Calculated properties

When C2/c SrAl4O7(110) grown on Fd-3m Si(100) is calculated with r²SCAN+rVV10, the closest atomic contact across the interface is 1.71 angstrom and the dipole potential step across the interface is -1.95 eV.
When Fm-3m TiN(100) grown on Fm-3m K2Se(110) is calculated with r²SCAN+rVV10, the closest atomic contact across the interface is 2.95 angstrom and the dipole potential step across the interface is 0.944 eV.
When P4/mmm MnIr(112) grown on Pnma Nd2S3(100) is calculated with r²SCAN+rVV10, the closest atomic contact across the interface is 2.36 angstrom and the dipole potential step across the interface is -0.591 eV.
We ran r²SCAN+rVV10 on R-3 Pd20Te7(01-12) grown on Pbam PbZrO3(100) and found that its closest atomic contact across the interface is 2.16 angstrom and its dipole potential step across the interface is 0.778 eV.